Calculated properties

Task: estimate the r²SCAN+rVV10 result for monoclinic C14H8Se2 (#14).
Answer: electron effective mass in a direction tilted 2 degrees from the a axis 1.2 m_0, m_e* (2° from c*) 6.8 m_0 and electron mass parallel to the b-axis 12 m_0

Q: What does r²SCAN+rVV10 give for SrLaCuTe2Se (Cmcm)?
A: The m_e* along a is 0.37 m_0, the electron mass parallel to the b-axis is 0.82 m_0 and the electron effective mass along [001] is 0.96 m_0.

Task: estimate the DFT-r2SCAN result for rhombohedral SrPdF6 (#148).
Answer: ab-plane effective electron mass 5.9 m_0 and electron effective mass along [001] 2.4 m_0

Q: What does r²SCAN+rVV10 give for orthorhombic Ba3SiS5 (#62)?
A: The electron effective mass along [001] is 0.74 m_0, the electron mass parallel to the b-axis is 0.82 m_0 and the m_e* along a is 1.2 m_0.

Task: estimate the DFT-r2SCAN result for triclinic NaPO2F2 (#2).
Answer: m_e* (20° from [110]) 0.57 m_0, m_e* (11° from c*) 0.60 m_0 and m_e* (15° from [1−10]) 0.62 m_0

Q: What does r²SCAN+U give for monoclinic CsK2WF6 (#14)?
A: The electron effective mass in a direction tilted 2 degrees from the a axis is 0.53 m_0, the m_e* (2° from c*) is 0.56 m_0 and the electron mass parallel to the b-axis is 0.60 m_0.

Q: What does r²SCAN+U give for triclinic RaFe2F7 (#2)?
A: The electron effective mass in a direction tilted 4 degrees from the a axis is 47 m_0.

Q: What does r²SCAN+rVV10 give for monoclinic RbTl2PaSe4 (#10)?
A: The conduction-band effective mass along the [101] axis is 2.1 m_0 and the electron mass parallel to the b-axis is 4.0 m_0.

Q: What does DFT-r2SCAN give for monoclinic Tl3Sc2PuS6 (#12)?
A: The electron mass parallel to the b-axis is 20 m_0, the m_e* (11° from [10−1]) is 20 m_0 and the m_e* (3° from [101]) is 29 m_0.

Task: estimate the r²SCAN+rVV10 result for BaSrSiSe4 (P21/m).
Answer: effective mass m_n* for electrons 8° away from the c axis 0.47 m_0, electron mass parallel to the b-axis 1.6 m_0 and m_e* (8° from a*) 2.0 m_0

Task: estimate the DFT-r2SCAN result for rhombohedral Li3PdSc3O8 (#166).
Answer: ab-plane effective electron mass 0.86 m_0 and electron effective mass along [001] 1.4 m_0

Task: estimate the DFT-r2SCAN result for orthorhombic RbSr2BiO5 (#71).
Answer: electron effective mass along [001] 0.51 m_0, m_e* along a 0.52 m_0 and electron mass parallel to the b-axis 1.1 m_0

Task: estimate the DFT-r2SCAN result for trigonal SrCrTeO6 (#149).
Answer: ab-plane effective electron mass 41 m_0 and electron effective mass along [001] 26 m_0

Q: What does r²SCAN+rVV10 give for monoclinic Tl2PaCl6 (#14)?
A: The electron mass parallel to the b-axis is 21 m_0 and the m_e* along a is 21 m_0.

Task: estimate the r²SCAN+U result for Ca2SnVO6 (P21/c).
Answer: electron effective mass in a direction tilted 6 degrees from the a axis 5.3 m_0, electron mass parallel to the b-axis 5.6 m_0 and m_e* (6° from c*) 8.8 m_0

Task: estimate the DFT-r2SCAN result for trigonal BiFeIO6 (#163).
Answer: ab-plane effective electron mass 3.6 m_0 and electron effective mass along [001] 4.3 m_0

Q: What does r²SCAN+rVV10 give for Rb2Ga2P2S9 (Pmn21)?
A: The m_e* along a is 0.55 m_0 and the electron effective mass along [001] is 5.8 m_0.

Q: What does DFT-r2SCAN give for tetragonal K3NiH5 (#127)?
A: The ab-plane effective electron mass is 1.5 m_0 and the electron effective mass along [001] is 1.2 m_0.

Q: What does DFT-r2SCAN give for monoclinic SrPd2S4 (#11)?
A: The m_e* (17° from [101]) is 0.49 m_0, the electron mass parallel to the b-axis is 0.84 m_0 and the m_e* (12° from [10−1]) is 1.1 m_0.

Q: What does r²SCAN+rVV10 give for triclinic C10H10BiBr5N2 (#2)?
A: The m_e* (12° from [1−11]) is 5.6 m_0, the electron effective mass in a direction tilted 20 degrees from the a axis is 6.4 m_0 and the m_e* (10° from [111]) is 16 m_0.

Task: estimate the r²SCAN+rVV10 result for Ge(N2H6)F6·H2O (Pnma).
Answer: electron mass parallel to the b-axis 0.68 m_0, m_e* along a 0.70 m_0 and electron effective mass along [001] 1.0 m_0

Task: estimate the DFT-r2SCAN result for triclinic AmSi2O2N2 (#1).
Answer: m_e* (2° from c*) 0.44 m_0, electron effective mass in a direction tilted 8 degrees from the a axis 0.63 m_0 and conduction-band effective mass 8° off the ac-plane normal 0.78 m_0

Task: estimate the DFT-r2SCAN result for trigonal CsHgIrF6 (#149).
Answer: ab-plane effective electron mass 1.2 m_0 and electron effective mass along [001] 1.5 m_0

Q: What does DFT-r2SCAN give for triclinic Na4IrO5 (#2)?
A: The m_e* (8° from c*) is 10 m_0, the electron effective mass in a direction tilted 21 degrees from the a axis is 43 m_0 and the electron effective mass at 12° from the b axis is 47 m_0.